Formula & Symmetry & System & Theory & Remark & Result & expt. \\
\hline
film of tetragonal MgF2(101) on monoclinic ZrO2(110) & - & - & r²SCAN+rVV10 with HSE06 band edges & - & valence band lineup (MgF2 measured from ZrO2) -2.94 eV; conduction band lineup (MgF2 measured from ZrO2) 1.49 eV & - \\
orthorhombic Ir2Mg2B & Immm & species: Mg, start: crystal & PBEsol & - & energy released on reaction with solid magnesium 0.05 eV per Mg atom; first-step mass gain due to Mg uptake 28.9 % & - \\
cubic TiN(100)/monoclinic ZrSe3(001) stack & - & - & r²SCAN+rVV10 with HSE06 band edges & this method failed a lab check: a barrier's change between two metals on one substrate & n-type barrier height 0.314 eV; p-type barrier height 0.633 eV & - \\
In2Se3-down/GaS vdW heterojunction & - & - & r²SCAN+rVV10 with HSE06 band edges & this method failed a lab check: barrier for holes & valence band lineup (GaS measured from In2Se3-down) -1.33 eV & - \\
tetragonal CoNb2B2 & P4/mbm & - & r2SCAN & - & maximum local magnetic moment 1.70 μB; spontaneous magnetization 0.42 T; magnitude of the spin polarization at the Fermi level 6 %; energetic preference for ferromagnetism over the lowest-lying alternative ordering 18 meV per magnetic atom & - \\
bcc Li(100) grown on L12 NbRh3(100) & - & - & r²SCAN+rVV10 & - & work per unit area to separate the interface into two free surfaces 2.77 J/m²; shortest distance across the interface 2.52 Å; work function difference (Li minus NbRh3) -1.54 eV & - \\
orthorhombic RuNi2Ta2Si & Cmcm & partner: Al(111) & r²SCAN+rVV10 & - & r2SCAN+rVV10 work of adhesion Wad with Al(111) 4.50 J/m²; r2SCAN+rVV10 wetting ratio with Al(111) 2.05 & - \\
Ga0.625In0.375As/Al0.625In0.375P heterojunction, (001) orientation, at the in-plane lattice constant of In0.125Ga0.875As & - & - & HSE06 with spin–orbit coupling & - & conduction band lineup (Al0.625In0.375P measured from Ga0.625In0.375As) 0.408 eV; valence band lineup (Ga0.625In0.375As measured from Al0.625In0.375P) 0.840 eV; theoretical band gap of Ga0.625In0.375As 0.792 eV; theoretical band gap of Al0.625In0.375P 2.04 eV & - \\
film of cubic Li2S(110) on orthorhombic LaGaO3(100) & - & - & r²SCAN+rVV10 with HSE06 band edges & - & valence band lineup (Li2S measured from LaGaO3) 1.87 eV; conduction band lineup (Li2S measured from LaGaO3) 0.691 eV & - \\
monoclinic HfCa2GeO6 & P21/c & - & HSE06 & - & theoretical band gap 6.28 eV & - \\
Zr5Si3/InGaAs2(110) metal-semiconductor junction & - & - & r2SCAN & - & interfacial energy -0.114 J/m² & - \\
P63/mmc V2AlC(0001) on Pna21 ZnSiN2(010) & - & - & r²SCAN+rVV10 & - & shortest distance across the interface 1.91 Å; interfacial dipole energy 0.584 eV & - \\
WC-type TaC & - & - & r2SCAN & - & enthalpy of formation -0.26 eV per atom & TaC (Fm-3m): formation enthalpy -34.6 kcal/mol (298 K) \\
film of trigonal SrSb2O6(11-20) on hexagonal MoS2(0001) & - & - & r²SCAN+rVV10 with HSE06 band edges & - & valence band lineup (SrSb2O6 measured from MoS2) -2.90 eV; conduction band lineup (SrSb2O6 measured from MoS2) 0.506 eV & - \\
Fm-3m LiF(100) on Imma SiB3(110), fit 2 & - & - & r²SCAN+rVV10 & - & work per unit area to separate the interface into two free surfaces 0.534 J/m²; shortest distance across the interface 1.47 Å; interfacial dipole energy -1.85 eV & - \\
Fm-3m TiN(100) on Pm-3m BaNbO3(100) & - & - & r²SCAN+rVV10 & - & work per unit area to separate the interface into two free surfaces 3.11 J/m²; shortest distance across the interface 2.12 Å; work function difference (TiN minus BaNbO3) 0.207 eV & - \\